Computed values

We ran r²SCAN on Y3ScO6 (Ia-3) and found that its mass density is 4.79 g/cc, its formation energy with respect to competing phases is 29 meV/atom and its atomisation energy per atom is 7.19 eV atom⁻¹.
We ran r²SCAN on Sc2BeBSe (0001) (P-6m2) and found that its specific surface energy is 1.12 J m-2.
When WO3 (P2_1/c) is calculated with r²SCAN (remark: without LO-TO splitting), the highest Γ-point phonon frequency is 1076 cm-1.
We ran PBE0 on ordered Ge0.5Si0.5O2 (I-4) and found that its Eg^PBE0 is 7.57 eV.
When Zn5As2S10 (C222) is calculated with r²SCAN, the net magnetic moment μ is 0.00 μB/atom.
We ran r2SCAN, with independent particles on W4Re3CN2 (P3m1) and found that its extinction coefficient κ of the film at a wavelength of 365 nm is 2.54 and its film n at 365 nm is 4.20.
We ran r²SCAN on MgBeSi (100) (F-43m) and found that its specific surface energy is 1.26 J m-2.
We ran Meep, on r2SCAN+U with the gap of HSE06 on CCTO (CaCu3Ti4O12) and found that its wire-grid extinction ratio (ER) at λ = 248 nm is 31.8 dB and its TM transmittance of the wire-grid polarizer at 248 nm is 43 %.
We ran r²SCAN on the (01-12) surface of ScIn(BO3)2 (R-3) and found that its specific surface energy is 1.08 J m-2.
We ran isotropic Eliashberg theory in r2SCAN on B1 InP (spin-orbit: if heavy) and found that its superconducting transition temperature from isotropic Eliashberg theory is 11.7 K.
We ran r2SCAN+rVV10, with independent particles on rock-salt HgTe and found that its extinction coefficient κ of the film at a wavelength of 248 nm is 2.01 and its film n at 248 nm is 1.06.
We ran r2SCAN, from the optical spectrum on Ag5Br2Cl4 (R-3m) and found that its free-carrier plasma frequency ωp is 1.61 eV.
We ran r2SCAN+U on LiCuO2 (Fd-3m) and found that its mean atomic volume is 8.5 Å³/atom.
We ran r²SCAN on Sc2WB6 (P6/mmm) and found that its net magnetic moment μ is 0.00 μB/atom.
We ran r²SCAN on SrCu9Zn4 (I4/mcm) and found that its mean atomic volume is 14.2 Å³/atom.
We ran HSE06 on K4ZnOS2 (P2_1/c) and found that its mean atomic volume is 24.7 Å³/atom.